Relaxed structures from a DFT study of these cases:
- a 2-atom Co cluster on bare wurtzite ZnO(10-10)
- a single Co adatom on bare wurtzite ZnO(10-10)
- a 3-atom Co cluster on bare wurtzite ZnO(10-10)
- a 4-atom Co cluster on bare wurtzite ZnO(10-10)
- a 5-atom Co cluster on bare wurtzite ZnO(10-10)
- a 6-atom Co cluster on bare wurtzite ZnO(10-10)

They can include metastable forms and reference structures, such as a clean host or a free molecule. Learned potentials proposed many of the starting structures, and made any amorphous part.

A slab (Co4O64Zn64, net moment 8 μB), relaxed in r2SCAN+rVV10 with the first 64 atoms held:
132
Lattice="12.9027 0 0 0 10.3924 0 0 0 27.8" pbc="T T F"
O 1.607 1.972 2
O 4.833 1.972 2
O 8.059 1.972 2
O 11.284 1.972 2
O 1.607 7.168 2
O 4.833 7.168 2
O 8.059 7.168 2
O 11.284 7.168 2
Zn 1.607 0.163 2.344
Zn 4.833 0.163 2.344
Zn 8.059 0.163 2.344
Zn 11.284 0.163 2.344
Zn 1.607 5.359 2.344
Zn 4.833 5.359 2.344
Zn 8.059 5.359 2.344
Zn 11.284 5.359 2.344
Zn 3.22 2.578 2.815
Zn 6.446 2.578 2.815
Zn 9.671 2.578 2.815
Zn 12.897 2.578 2.815
Zn 3.22 7.774 2.815
Zn 6.446 7.774 2.815
Zn 9.671 7.774 2.815
Zn 12.897 7.774 2.815
O 3.22 4.541 2.964
O 6.446 4.541 2.964
O 9.671 4.541 2.964
O 12.897 4.541 2.964
O 3.22 9.737 2.964
O 6.446 9.737 2.964
O 9.671 9.737 2.964
O 12.897 9.737 2.964
O 3.22 1.941 4.765
O 6.446 1.941 4.765
O 9.671 1.941 4.765
O 12.897 1.941 4.765
O 3.22 7.137 4.765
O 6.446 7.137 4.765
O 9.671 7.137 4.765
O 12.897 7.137 4.765
Zn 3.22 5.179 4.878
Zn 6.446 5.179 4.878
Zn 9.671 5.179 4.878
Zn 12.897 5.179 4.878
Zn 3.22 10.376 4.878
Zn 6.446 10.376 4.878
Zn 9.671 10.376 4.878
Zn 12.897 10.376 4.878
Zn 1.607 2.556 5.675
Zn 4.833 2.556 5.675
Zn 8.059 2.556 5.675
Zn 11.284 2.556 5.675
Zn 1.607 7.752 5.675
Zn 4.833 7.752 5.675
Zn 8.059 7.752 5.675
Zn 11.284 7.752 5.675
O 1.607 4.53 5.758
O 4.833 4.53 5.758
O 8.059 4.53 5.758
O 11.284 4.53 5.758
O 1.607 9.726 5.758
O 4.833 9.726 5.758
O 8.059 9.726 5.758
O 11.284 9.726 5.758
O 8.056 1.93 7.541
O 11.288 1.931 7.541
O 1.581 1.946 7.586
O 4.86 1.947 7.585
Zn 1.613 5.144 7.643
Zn 4.828 5.144 7.643
Zn 8.035 5.157 7.632
Zn 11.308 5.157 7.631
O 1.613 7.129 7.561
O 4.828 7.128 7.56
O 8.044 7.137 7.561
O 11.299 7.138 7.561
Zn 1.607 10.369 7.636
Zn 4.83 10.37 7.635
Zn 8.059 10.365 7.625
Zn 11.28 10.367 7.624
Zn 9.671 2.643 8.421
Zn 9.671 7.71 8.442
Zn 0.007 7.765 8.446
Zn 3.221 7.787 8.44
Zn 6.433 7.762 8.45
Zn 3.221 2.567 8.455
Zn 6.498 2.584 8.517
Zn 12.846 2.585 8.515
O 0.003 4.545 8.55
O 9.672 4.6 8.508
O 9.672 9.678 8.536
O 3.22 4.529 8.553
O 6.438 4.545 8.55
O 3.219 9.748 8.567
O 6.452 9.728 8.556
O 12.886 9.732 8.56
O 9.682 1.96 10.209
Zn 9.667 0.058 10.329
O 3.222 7.132 10.349
Zn 0.069 0.036 10.431
Zn 6.361 0.034 10.43
O 3.221 1.945 10.387
O 6.511 1.967 10.421
O 12.834 1.97 10.423
O 0.003 7.116 10.365
O 6.441 7.109 10.368
O 9.672 7.11 10.384
Zn 6.479 5.098 10.512
Zn 9.669 5.056 10.48
Zn 12.871 5.106 10.508
Zn 3.223 5.158 10.495
Zn 3.218 10.375 10.527
Zn 1.579 2.756 10.99
Zn 4.866 2.755 10.989
Zn 1.615 7.931 10.981
Zn 4.832 7.929 10.983
Zn 8.052 7.855 10.995
Zn 11.293 7.853 10.992
O 8.069 4.479 11.303
O 11.277 4.504 11.305
O 1.611 4.574 11.32
O 4.832 4.572 11.322
O 1.595 9.743 11.336
O 4.835 9.741 11.338
O 8.013 9.725 11.288
O 11.313 9.724 11.31
Zn 11.167 2.606 11.426
Zn 8.182 2.58 11.452
Co 8.543 0.324 12.779
Co 10.89 0.325 12.83
Co 9.709 2.162 13.475
Co 9.698 10.329 14.67

A slab (Co4O64Zn64, net moment 8 μB), relaxed in r2SCAN+rVV10 with the first 64 atoms held:
132
Lattice="12.9027 0 0 0 10.3924 0 0 0 27.8" pbc="T T F"
O 1.607 1.972 2
O 4.833 1.972 2
O 8.059 1.972 2
O 11.284 1.972 2
O 1.607 7.168 2
O 4.833 7.168 2
O 8.059 7.168 2
O 11.284 7.168 2
Zn 1.607 0.163 2.344
Zn 4.833 0.163 2.344
Zn 8.059 0.163 2.344
Zn 11.284 0.163 2.344
Zn 1.607 5.359 2.344
Zn 4.833 5.359 2.344
Zn 8.059 5.359 2.344
Zn 11.284 5.359 2.344
Zn 3.22 2.578 2.815
Zn 6.446 2.578 2.815
Zn 9.671 2.578 2.815
Zn 12.897 2.578 2.815
Zn 3.22 7.774 2.815
Zn 6.446 7.774 2.815
Zn 9.671 7.774 2.815
Zn 12.897 7.774 2.815
O 3.22 4.541 2.964
O 6.446 4.541 2.964
O 9.671 4.541 2.964
O 12.897 4.541 2.964
O 3.22 9.737 2.964
O 6.446 9.737 2.964
O 9.671 9.737 2.964
O 12.897 9.737 2.964
O 3.22 1.941 4.765
O 6.446 1.941 4.765
O 9.671 1.941 4.765
O 12.897 1.941 4.765
O 3.22 7.137 4.765
O 6.446 7.137 4.765
O 9.671 7.137 4.765
O 12.897 7.137 4.765
Zn 3.22 5.179 4.878
Zn 6.446 5.179 4.878
Zn 9.671 5.179 4.878
Zn 12.897 5.179 4.878
Zn 3.22 10.376 4.878
Zn 6.446 10.376 4.878
Zn 9.671 10.376 4.878
Zn 12.897 10.376 4.878
Zn 1.607 2.556 5.675
Zn 4.833 2.556 5.675
Zn 8.059 2.556 5.675
Zn 11.284 2.556 5.675
Zn 1.607 7.752 5.675
Zn 4.833 7.752 5.675
Zn 8.059 7.752 5.675
Zn 11.284 7.752 5.675
O 1.607 4.53 5.758
O 4.833 4.53 5.758
O 8.059 4.53 5.758
O 11.284 4.53 5.758
O 1.607 9.726 5.758
O 4.833 9.726 5.758
O 8.059 9.726 5.758
O 11.284 9.726 5.758
O 4.828 1.946 7.541
O 1.601 7.112 7.54
O 4.814 7.124 7.542
O 8.083 7.112 7.536
O 8.056 1.942 7.551
O 11.254 1.935 7.59
O 1.629 1.954 7.592
Zn 8.062 5.139 7.64
Zn 4.801 5.155 7.625
O 11.293 7.119 7.558
Zn 1.599 10.373 7.639
Zn 4.84 10.383 7.616
Zn 8.078 10.375 7.621
Zn 11.285 10.352 7.644
Zn 1.62 5.135 7.654
Zn 11.285 5.136 7.654
Zn 6.447 7.75 8.38
Zn 9.68 7.737 8.447
Zn 0.003 7.753 8.446
Zn 3.21 7.806 8.409
Zn 3.269 2.551 8.53
Zn 6.44 2.604 8.456
Zn 9.621 2.574 8.532
Zn 12.888 2.573 8.459
O 6.414 4.564 8.543
O 6.455 9.707 8.5
O 3.234 9.768 8.548
O 0.003 4.533 8.566
O 3.235 4.519 8.606
O 9.666 4.535 8.559
O 9.662 9.71 8.571
O 12.901 9.723 8.566
O 6.396 1.84 10.216
O 6.553 7.174 10.249
O 3.099 7.176 10.257
O 3.318 1.891 10.431
O 12.892 1.943 10.385
O 9.578 1.962 10.439
Zn 6.482 5.175 10.425
O 9.701 7.063 10.361
O 12.895 7.101 10.362
Zn 6.44 10.284 10.36
Zn 9.729 0.028 10.45
Zn 0.009 5.124 10.528
Zn 9.613 5.059 10.533
Zn 3.172 5.201 10.485
Zn 3.237 10.29 10.478
Zn 12.889 10.375 10.513
Zn 1.664 2.663 11.01
Zn 11.237 2.728 10.996
Zn 8.12 7.887 10.967
Zn 11.289 7.913 10.976
Zn 1.56 7.998 10.971
Zn 4.825 7.492 11.142
O 7.984 4.432 11.287
O 1.635 4.486 11.332
O 11.278 4.547 11.325
O 4.827 9.418 11.321
O 11.276 9.727 11.326
O 8.108 9.722 11.373
O 1.613 9.803 11.356
Co 4.947 2.101 11.487
Zn 7.847 2.539 11.477
O 4.832 5.528 11.528
Co 5.409 0.07 12.774
Zn 5.103 4.162 12.797
Co 7.654 0.434 12.883
Co 6.137 2.112 13.455

A slab (Co4O64Zn64, net moment 7.9 μB), relaxed in PBEsol with the first 64 atoms held:
132
Lattice="12.9027 0 0 0 10.3924 0 0 0 27.8" pbc="T T F"
O 1.607 1.972 2
O 4.833 1.972 2
O 8.059 1.972 2
O 11.284 1.972 2
O 1.607 7.168 2
O 4.833 7.168 2
O 8.059 7.168 2
O 11.284 7.168 2
Zn 1.607 0.163 2.344
Zn 4.833 0.163 2.344
Zn 8.059 0.163 2.344
Zn 11.284 0.163 2.344
Zn 1.607 5.359 2.344
Zn 4.833 5.359 2.344
Zn 8.059 5.359 2.344
Zn 11.284 5.359 2.344
Zn 3.22 2.578 2.815
Zn 6.446 2.578 2.815
Zn 9.671 2.578 2.815
Zn 12.897 2.578 2.815
Zn 3.22 7.774 2.815
Zn 6.446 7.774 2.815
Zn 9.671 7.774 2.815
Zn 12.897 7.774 2.815
O 3.22 4.541 2.964
O 6.446 4.541 2.964
O 9.671 4.541 2.964
O 12.897 4.541 2.964
O 3.22 9.737 2.964
O 6.446 9.737 2.964
O 9.671 9.737 2.964
O 12.897 9.737 2.964
O 3.22 1.941 4.765
O 6.446 1.941 4.765
O 9.671 1.941 4.765
O 12.897 1.941 4.765
O 3.22 7.137 4.765
O 6.446 7.137 4.765
O 9.671 7.137 4.765
O 12.897 7.137 4.765
Zn 3.22 5.179 4.878
Zn 6.446 5.179 4.878
Zn 9.671 5.179 4.878
Zn 12.897 5.179 4.878
Zn 3.22 10.376 4.878
Zn 6.446 10.376 4.878
Zn 9.671 10.376 4.878
Zn 12.897 10.376 4.878
Zn 1.607 2.556 5.675
Zn 4.833 2.556 5.675
Zn 8.059 2.556 5.675
Zn 11.284 2.556 5.675
Zn 1.607 7.752 5.675
Zn 4.833 7.752 5.675
Zn 8.059 7.752 5.675
Zn 11.284 7.752 5.675
O 1.607 4.53 5.758
O 4.833 4.53 5.758
O 8.059 4.53 5.758
O 11.284 4.53 5.758
O 1.607 9.726 5.758
O 4.833 9.726 5.758
O 8.059 9.726 5.758
O 11.284 9.726 5.758
O 1.63 7.128 7.545
O 11.262 7.128 7.545
O 4.831 1.923 7.576
O 8.06 1.923 7.576
O 1.621 1.961 7.58
O 11.27 1.961 7.58
Zn 1.621 5.167 7.623
Zn 4.835 5.162 7.641
Zn 8.056 5.162 7.642
Zn 11.27 5.167 7.624
O 4.812 7.139 7.593
O 8.08 7.139 7.593
Zn 1.664 10.382 7.599
Zn 11.227 10.382 7.599
Zn 4.835 10.331 7.657
Zn 8.057 10.331 7.657
Zn 12.897 2.589 8.425
Zn 12.897 7.81 8.364
O 12.897 9.78 8.434
Zn 3.239 2.575 8.476
Zn 6.446 2.574 8.458
Zn 9.653 2.575 8.476
Zn 3.189 7.784 8.508
Zn 6.446 7.761 8.465
Zn 9.703 7.784 8.508
O 3.21 4.543 8.602
O 6.446 4.54 8.584
O 9.682 4.543 8.602
O 12.897 4.543 8.578
O 6.446 9.726 8.597
O 3.204 9.753 8.622
O 9.688 9.753 8.622
O 12.897 7.227 10.19
Zn 12.897 10.376 10.241
O 3.213 1.905 10.414
O 6.446 1.921 10.388
O 9.678 1.905 10.414
O 12.897 1.957 10.379
Zn 12.897 5.3 10.376
O 6.446 7.126 10.406
O 3.164 7.188 10.432
O 9.727 7.188 10.432
Zn 3.292 5.233 10.478
Zn 6.446 5.159 10.538
Zn 9.6 5.233 10.478
Zn 6.446 10.345 10.548
Zn 3.194 10.314 10.562
Zn 9.697 10.314 10.562
Zn 1.617 2.7 11.024
Zn 4.839 2.748 10.996
Zn 8.053 2.748 10.996
Zn 11.274 2.7 11.025
Zn 4.827 7.954 11.005
Zn 8.065 7.954 11.005
O 1.636 4.544 11.411
O 11.255 4.544 11.411
O 4.824 4.556 11.378
O 8.068 4.556 11.378
Zn 1.525 7.744 11.398
Zn 11.367 7.744 11.399
O 1.497 9.776 11.429
O 4.816 9.764 11.392
O 8.075 9.764 11.392
O 11.394 9.776 11.429
Co 12.897 9.378 12.544
Co 1.11 5.736 12.726
Co 11.781 5.736 12.726
Co 12.897 7.421 13.557

A slab (Co4O64Zn64, net moment 8 μB), relaxed in rev-vdW-DF2 with the first 64 atoms held:
132
Lattice="12.9027 0 0 0 10.3924 0 0 0 27.8" pbc="T T F"
O 1.607 1.972 2
O 4.833 1.972 2
O 8.059 1.972 2
O 11.284 1.972 2
O 1.607 7.168 2
O 4.833 7.168 2
O 8.059 7.168 2
O 11.284 7.168 2
Zn 1.607 0.163 2.344
Zn 4.833 0.163 2.344
Zn 8.059 0.163 2.344
Zn 11.284 0.163 2.344
Zn 1.607 5.359 2.344
Zn 4.833 5.359 2.344
Zn 8.059 5.359 2.344
Zn 11.284 5.359 2.344
Zn 3.22 2.578 2.815
Zn 6.446 2.578 2.815
Zn 9.671 2.578 2.815
Zn 12.897 2.578 2.815
Zn 3.22 7.774 2.815
Zn 6.446 7.774 2.815
Zn 9.671 7.774 2.815
Zn 12.897 7.774 2.815
O 3.22 4.541 2.964
O 6.446 4.541 2.964
O 9.671 4.541 2.964
O 12.897 4.541 2.964
O 3.22 9.737 2.964
O 6.446 9.737 2.964
O 9.671 9.737 2.964
O 12.897 9.737 2.964
O 3.22 1.941 4.765
O 6.446 1.941 4.765
O 9.671 1.941 4.765
O 12.897 1.941 4.765
O 3.22 7.137 4.765
O 6.446 7.137 4.765
O 9.671 7.137 4.765
O 12.897 7.137 4.765
Zn 3.22 5.179 4.878
Zn 6.446 5.179 4.878
Zn 9.671 5.179 4.878
Zn 12.897 5.179 4.878
Zn 3.22 10.376 4.878
Zn 6.446 10.376 4.878
Zn 9.671 10.376 4.878
Zn 12.897 10.376 4.878
Zn 1.607 2.556 5.675
Zn 4.833 2.556 5.675
Zn 8.059 2.556 5.675
Zn 11.284 2.556 5.675
Zn 1.607 7.752 5.675
Zn 4.833 7.752 5.675
Zn 8.059 7.752 5.675
Zn 11.284 7.752 5.675
O 1.607 4.53 5.758
O 4.833 4.53 5.758
O 8.059 4.53 5.758
O 11.284 4.53 5.758
O 1.607 9.726 5.758
O 4.833 9.726 5.758
O 8.059 9.726 5.758
O 11.284 9.726 5.758
O 4.831 1.927 7.598
O 8.06 1.927 7.598
O 1.621 1.957 7.597
O 11.27 1.957 7.597
Zn 1.625 5.158 7.645
Zn 11.267 5.157 7.645
O 1.627 7.13 7.569
O 4.812 7.142 7.615
O 8.079 7.142 7.615
O 11.264 7.13 7.569
Zn 1.664 10.367 7.624
Zn 11.227 10.367 7.624
Zn 4.837 5.154 7.667
Zn 8.054 5.154 7.667
Zn 4.835 10.325 7.683
Zn 8.057 10.325 7.683
Zn 12.897 7.784 8.445
Zn 3.235 2.559 8.538
Zn 6.446 2.56 8.52
Zn 9.657 2.559 8.538
Zn 12.897 2.569 8.484
Zn 6.446 7.752 8.526
O 12.897 9.767 8.487
O 6.445 4.541 8.644
O 12.897 4.538 8.613
Zn 3.188 7.771 8.569
Zn 9.704 7.771 8.569
O 3.211 4.541 8.653
O 9.681 4.541 8.653
O 6.446 9.73 8.654
O 3.205 9.754 8.678
O 9.687 9.753 8.678
O 12.897 7.209 10.295
Zn 12.897 10.348 10.312
O 12.897 1.948 10.446
Zn 12.897 5.266 10.431
O 3.21 1.908 10.489
O 6.445 1.921 10.467
O 9.681 1.907 10.489
Zn 3.282 5.212 10.547
Zn 9.609 5.212 10.546
O 6.445 7.126 10.481
O 3.157 7.18 10.507
O 9.734 7.18 10.508
Zn 6.445 5.147 10.617
Zn 3.194 10.305 10.64
Zn 6.446 10.332 10.629
Zn 9.698 10.304 10.64
Zn 8.055 2.723 11.149
Zn 1.609 2.662 11.19
Zn 4.837 2.724 11.15
Zn 11.282 2.662 11.19
Zn 4.819 7.923 11.156
Zn 8.071 7.922 11.156
O 1.614 4.542 11.509
O 11.277 4.541 11.509
O 4.817 4.556 11.489
O 8.074 4.555 11.488
Zn 1.525 7.735 11.527
Zn 11.367 7.735 11.527
O 1.49 9.773 11.529
O 4.815 9.755 11.505
O 8.077 9.754 11.505
O 11.401 9.773 11.53
Co 12.898 9.417 12.715
Co 1.12 5.711 12.888
Co 11.77 5.711 12.887
Co 12.896 7.419 13.716

A slab (Co4O64Zn64, net moment 8 μB), relaxed in PBEsol with the first 64 atoms held:
132
Lattice="12.9027 0 0 0 10.3924 0 0 0 27.8" pbc="T T F"
O 1.607 1.972 2
O 4.833 1.972 2
O 8.059 1.972 2
O 11.284 1.972 2
O 1.607 7.168 2
O 4.833 7.168 2
O 8.059 7.168 2
O 11.284 7.168 2
Zn 1.607 0.163 2.344
Zn 4.833 0.163 2.344
Zn 8.059 0.163 2.344
Zn 11.284 0.163 2.344
Zn 1.607 5.359 2.344
Zn 4.833 5.359 2.344
Zn 8.059 5.359 2.344
Zn 11.284 5.359 2.344
Zn 3.22 2.578 2.815
Zn 6.446 2.578 2.815
Zn 9.671 2.578 2.815
Zn 12.897 2.578 2.815
Zn 3.22 7.774 2.815
Zn 6.446 7.774 2.815
Zn 9.671 7.774 2.815
Zn 12.897 7.774 2.815
O 3.22 4.541 2.964
O 6.446 4.541 2.964
O 9.671 4.541 2.964
O 12.897 4.541 2.964
O 3.22 9.737 2.964
O 6.446 9.737 2.964
O 9.671 9.737 2.964
O 12.897 9.737 2.964
O 3.22 1.941 4.765
O 6.446 1.941 4.765
O 9.671 1.941 4.765
O 12.897 1.941 4.765
O 3.22 7.137 4.765
O 6.446 7.137 4.765
O 9.671 7.137 4.765
O 12.897 7.137 4.765
Zn 3.22 5.179 4.878
Zn 6.446 5.179 4.878
Zn 9.671 5.179 4.878
Zn 12.897 5.179 4.878
Zn 3.22 10.376 4.878
Zn 6.446 10.376 4.878
Zn 9.671 10.376 4.878
Zn 12.897 10.376 4.878
Zn 1.607 2.556 5.675
Zn 4.833 2.556 5.675
Zn 8.059 2.556 5.675
Zn 11.284 2.556 5.675
Zn 1.607 7.752 5.675
Zn 4.833 7.752 5.675
Zn 8.059 7.752 5.675
Zn 11.284 7.752 5.675
O 1.607 4.53 5.758
O 4.833 4.53 5.758
O 8.059 4.53 5.758
O 11.284 4.53 5.758
O 1.607 9.726 5.758
O 4.833 9.726 5.758
O 8.059 9.726 5.758
O 11.284 9.726 5.758
O 8.054 1.93 7.545
O 11.289 1.93 7.545
O 1.582 1.944 7.587
O 4.857 1.944 7.587
Zn 1.611 5.142 7.648
Zn 4.829 5.142 7.648
Zn 8.038 5.157 7.636
Zn 11.305 5.157 7.636
O 1.611 7.128 7.565
O 4.828 7.127 7.565
O 8.047 7.139 7.567
O 11.295 7.139 7.567
Zn 1.609 10.366 7.639
Zn 4.831 10.367 7.639
Zn 8.065 10.363 7.631
Zn 11.278 10.363 7.631
Zn 9.671 2.641 8.422
Zn 3.22 7.784 8.448
Zn 3.22 2.568 8.46
Zn 6.493 2.586 8.516
Zn 12.85 2.586 8.516
O 9.671 4.599 8.525
Zn 9.671 7.716 8.458
Zn 0.005 7.761 8.458
Zn 6.434 7.761 8.457
O -0.001 4.547 8.564
O 3.22 4.53 8.564
O 6.441 4.547 8.564
O 3.22 9.747 8.576
O 6.455 9.729 8.569
O 9.672 9.686 8.568
O 12.887 9.73 8.569
O 9.671 1.963 10.216
Zn 0.086 0.033 10.441
Zn 6.354 0.033 10.441
Zn 9.673 0.062 10.372
O 3.22 1.94 10.395
O 6.502 1.966 10.427
O 12.839 1.966 10.428
O -0.001 7.108 10.382
O 3.219 7.126 10.362
O 6.439 7.108 10.381
O 9.671 7.109 10.408
Zn 6.476 5.1 10.53
Zn 9.671 5.054 10.501
Zn 12.866 5.1 10.53
Zn 3.22 5.155 10.513
Zn 3.22 10.371 10.539
Zn 1.582 2.769 10.982
Zn 4.857 2.769 10.982
Zn 1.612 7.941 10.977
Zn 4.826 7.941 10.976
Zn 8.048 7.871 10.992
Zn 11.293 7.871 10.995
O 8.069 4.495 11.336
O 11.274 4.495 11.336
O 1.609 4.579 11.348
O 4.831 4.579 11.348
O 8.009 9.735 11.334
O 11.335 9.735 11.338
Zn 8.162 2.595 11.423
Zn 11.179 2.595 11.424
O 1.604 9.746 11.366
O 4.837 9.746 11.366
Co 8.483 0.361 12.813
Co 10.862 0.366 12.815
Co 9.67 2.134 13.379
Co 9.671 0.007 14.546

A slab (Co4O64Zn64, net moment 8 μB), relaxed in rev-vdW-DF2 with the first 64 atoms held:
132
Lattice="12.9027 0 0 0 10.3924 0 0 0 27.8" pbc="T T F"
O 1.607 1.972 2
O 4.833 1.972 2
O 8.059 1.972 2
O 11.284 1.972 2
O 1.607 7.168 2
O 4.833 7.168 2
O 8.059 7.168 2
O 11.284 7.168 2
Zn 1.607 0.163 2.344
Zn 4.833 0.163 2.344
Zn 8.059 0.163 2.344
Zn 11.284 0.163 2.344
Zn 1.607 5.359 2.344
Zn 4.833 5.359 2.344
Zn 8.059 5.359 2.344
Zn 11.284 5.359 2.344
Zn 3.22 2.578 2.815
Zn 6.446 2.578 2.815
Zn 9.671 2.578 2.815
Zn 12.897 2.578 2.815
Zn 3.22 7.774 2.815
Zn 6.446 7.774 2.815
Zn 9.671 7.774 2.815
Zn 12.897 7.774 2.815
O 3.22 4.541 2.964
O 6.446 4.541 2.964
O 9.671 4.541 2.964
O 12.897 4.541 2.964
O 3.22 9.737 2.964
O 6.446 9.737 2.964
O 9.671 9.737 2.964
O 12.897 9.737 2.964
O 3.22 1.941 4.765
O 6.446 1.941 4.765
O 9.671 1.941 4.765
O 12.897 1.941 4.765
O 3.22 7.137 4.765
O 6.446 7.137 4.765
O 9.671 7.137 4.765
O 12.897 7.137 4.765
Zn 3.22 5.179 4.878
Zn 6.446 5.179 4.878
Zn 9.671 5.179 4.878
Zn 12.897 5.179 4.878
Zn 3.22 10.376 4.878
Zn 6.446 10.376 4.878
Zn 9.671 10.376 4.878
Zn 12.897 10.376 4.878
Zn 1.607 2.556 5.675
Zn 4.833 2.556 5.675
Zn 8.059 2.556 5.675
Zn 11.284 2.556 5.675
Zn 1.607 7.752 5.675
Zn 4.833 7.752 5.675
Zn 8.059 7.752 5.675
Zn 11.284 7.752 5.675
O 1.607 4.53 5.758
O 4.833 4.53 5.758
O 8.059 4.53 5.758
O 11.284 4.53 5.758
O 1.607 9.726 5.758
O 4.833 9.726 5.758
O 8.059 9.726 5.758
O 11.284 9.726 5.758
O 1.583 1.946 7.61
O 4.857 1.947 7.61
O 8.056 1.934 7.57
O 11.287 1.934 7.57
O 1.612 7.13 7.586
O 4.827 7.13 7.586
O 8.046 7.138 7.587
O 11.296 7.138 7.587
Zn 1.612 5.134 7.672
Zn 4.828 5.134 7.672
Zn 8.038 5.145 7.66
Zn 11.304 5.145 7.66
Zn 1.611 10.358 7.665
Zn 4.829 10.358 7.665
Zn 8.06 10.356 7.653
Zn 11.283 10.356 7.653
Zn 3.22 2.556 8.522
Zn 9.671 2.618 8.5
Zn 0.005 7.748 8.514
Zn 6.434 7.748 8.513
Zn 9.671 7.703 8.509
Zn 3.22 7.772 8.508
Zn 6.492 2.571 8.578
Zn 12.851 2.571 8.578
O 0 4.546 8.622
O 3.22 4.532 8.624
O 6.44 4.546 8.621
O 9.671 4.592 8.582
O 3.22 9.748 8.64
O 6.454 9.73 8.625
O 9.671 9.684 8.608
O 12.889 9.73 8.626
O 9.672 1.958 10.318
Zn 9.672 0.043 10.428
O 3.22 7.128 10.439
Zn 0.076 0.016 10.518
Zn 6.364 0.016 10.516
O 3.22 1.94 10.474
O 6.51 1.963 10.508
O 12.834 1.963 10.508
O 0.003 7.109 10.453
O 6.436 7.109 10.452
O 9.671 7.107 10.472
Zn 9.671 5.042 10.571
Zn 3.22 5.144 10.59
Zn 6.473 5.089 10.604
Zn 12.87 5.089 10.604
Zn 3.22 10.36 10.626
Zn 1.579 2.744 11.133
Zn 4.863 2.745 11.133
Zn 8.049 7.836 11.137
Zn 11.293 7.837 11.137
Zn 1.612 7.92 11.127
Zn 4.827 7.92 11.127
O 8.068 4.504 11.449
O 11.274 4.504 11.45
O 8.025 9.724 11.438
O 11.318 9.724 11.441
O 1.61 4.574 11.466
O 4.83 4.574 11.465
O 1.596 9.746 11.483
O 4.844 9.746 11.483
Zn 8.164 2.589 11.563
Zn 11.18 2.59 11.56
Co 8.471 0.319 12.968
Co 10.871 0.316 12.974
Co 9.674 2.101 13.555
Co 9.666 10.316 14.718

A slab (Co5O64Zn64, net moment 11 μB), relaxed in r2SCAN+rVV10 with the first 64 atoms held:
133
Lattice="12.9027 0 0 0 10.3924 0 0 0 27.8" pbc="T T F"
O 1.607 1.972 2
O 4.833 1.972 2
O 8.059 1.972 2
O 11.284 1.972 2
O 1.607 7.168 2
O 4.833 7.168 2
O 8.059 7.168 2
O 11.284 7.168 2
Zn 1.607 0.163 2.344
Zn 4.833 0.163 2.344
Zn 8.059 0.163 2.344
Zn 11.284 0.163 2.344
Zn 1.607 5.359 2.344
Zn 4.833 5.359 2.344
Zn 8.059 5.359 2.344
Zn 11.284 5.359 2.344
Zn 3.22 2.578 2.815
Zn 6.446 2.578 2.815
Zn 9.671 2.578 2.815
Zn 12.897 2.578 2.815
Zn 3.22 7.774 2.815
Zn 6.446 7.774 2.815
Zn 9.671 7.774 2.815
Zn 12.897 7.774 2.815
O 3.22 4.541 2.964
O 6.446 4.541 2.964
O 9.671 4.541 2.964
O 12.897 4.541 2.964
O 3.22 9.737 2.964
O 6.446 9.737 2.964
O 9.671 9.737 2.964
O 12.897 9.737 2.964
O 3.22 1.941 4.765
O 6.446 1.941 4.765
O 9.671 1.941 4.765
O 12.897 1.941 4.765
O 3.22 7.137 4.765
O 6.446 7.137 4.765
O 9.671 7.137 4.765
O 12.897 7.137 4.765
Zn 3.22 5.179 4.878
Zn 6.446 5.179 4.878
Zn 9.671 5.179 4.878
Zn 12.897 5.179 4.878
Zn 3.22 10.376 4.878
Zn 6.446 10.376 4.878
Zn 9.671 10.376 4.878
Zn 12.897 10.376 4.878
Zn 1.607 2.556 5.675
Zn 4.833 2.556 5.675
Zn 8.059 2.556 5.675
Zn 11.284 2.556 5.675
Zn 1.607 7.752 5.675
Zn 4.833 7.752 5.675
Zn 8.059 7.752 5.675
Zn 11.284 7.752 5.675
O 1.607 4.53 5.758
O 4.833 4.53 5.758
O 8.059 4.53 5.758
O 11.284 4.53 5.758
O 1.607 9.726 5.758
O 4.833 9.726 5.758
O 8.059 9.726 5.758
O 11.284 9.726 5.758
O 1.611 1.937 7.544
O 1.603 7.124 7.548
O 4.854 7.122 7.539
O 11.275 7.108 7.54
O 8.043 1.929 7.574
O 11.3 1.944 7.582
O 4.822 1.95 7.556
Zn 4.84 5.149 7.635
Zn 8.074 5.149 7.649
Zn 1.586 5.154 7.627
O 8.058 7.131 7.565
Zn 1.605 10.371 7.619
Zn 4.848 10.382 7.624
Zn 11.265 10.363 7.639
Zn 11.304 5.133 7.657
Zn 8.042 10.345 7.654
Zn 3.227 7.769 8.397
Zn 9.68 7.754 8.449
Zn 12.89 7.778 8.42
Zn 0.035 2.545 8.504
Zn 3.207 2.589 8.484
Zn 6.416 2.596 8.478
Zn 9.668 2.568 8.46
O 3.201 4.553 8.54
Zn 6.445 7.749 8.461
O 3.227 9.73 8.522
O 12.899 9.74 8.533
O 0.019 4.508 8.598
O 9.685 4.528 8.567
O 6.451 4.557 8.556
O 6.417 9.721 8.599
O 9.663 9.722 8.57
O 3.174 1.881 10.289
O 12.778 7.104 10.257
O 3.363 7.186 10.263
O 0.061 1.863 10.386
O 9.666 1.936 10.382
O 6.407 1.957 10.359
Zn 3.303 5.189 10.403
O 6.45 7.134 10.391
O 9.667 7.1 10.363
Zn 3.168 10.302 10.387
Zn 6.467 0.024 10.497
Zn 6.426 5.132 10.516
Zn 9.709 5.125 10.528
Zn 12.881 5.131 10.505
Zn 12.897 10.262 10.461
Zn 9.65 10.367 10.522
Zn 11.337 2.641 11.029
Zn 8.027 2.75 10.986
Zn 8.079 7.925 10.994
Zn 4.88 7.987 11.019
Zn 11.261 7.962 10.973
Zn 1.608 7.409 11.126
O 1.577 9.335 11.246
Zn 4.757 2.574 11.328
O 4.809 4.492 11.291
O 11.318 4.465 11.342
O 8.064 4.566 11.323
O 8.034 9.739 11.343
O 11.279 9.77 11.346
Co 1.639 2.009 11.498
O 1.657 5.436 11.521
O 4.812 9.821 11.483
Co 2.015 10.312 12.8
Co 4.225 0.627 12.947
Zn 2.036 4.13 12.85
Co 2.442 1.959 13.639
Co 4.415 2.85 13.713
